First-principles data

Q: What does r2SCAN+rVV10 give for a single Fe adatom at a close-packed step of Ir(100)?
A: The nearest-neighbour distance to Ir at the foot of the step is 2.48 Å, the Bader net atomic charge at the bottom of the step is 0.75 e and the absolute Hirshfeld spin moment at the foot of the step is 3.49 μ_B.